Compound  Theory  Remark  Binding energy of the free neutral atom to the sheet (positive if bound) [eV]
single Ti atom adsorbed on a free-standing 2H-MoS<sub>2</sub> monolayer at +4% biaxial strain  rev-vdW-DF2  not checked against measurements  3.90
substrate-free 1L 2H-MoTe<sub>2</sub> with one Pd adatom  r2SCAN+rVV10  not checked against measurements  2.88
Ni interstitial inside the layer of free-standing monolayer 2H-WS<sub>2</sub>  HSE06  the same atoms are lower as another defect; not checked against measurements  -4.19
Ti interstitial inside the layer of free-standing monolayer 2H-WSe<sub>2</sub>  rev-vdW-DF2  the same atoms are lower as another defect; not checked against measurements  2.20
S adatom on freestanding monolayer 1T-HfS<sub>2</sub>  rev-vdW-DF2  not checked against measurements  2.33
an adatom of W on the S face on free-standing monolayer WSSe (Janus 2H)  HSE06  the same atoms are lower as another defect; not checked against measurements  1.44
O interstitial inside the layer of free-standing monolayer 2H-MoSe<sub>2</sub>  r2SCAN+rVV10  not checked against measurements  2.77
an adatom of Cl on free-standing monolayer h-BN  HSE06  not checked against measurements  0.33
interstitial of In within the atomic layer of free-standing single-layer InSe  rev-vdW-DF2  the same atoms are lower as another defect; not checked against measurements  0.09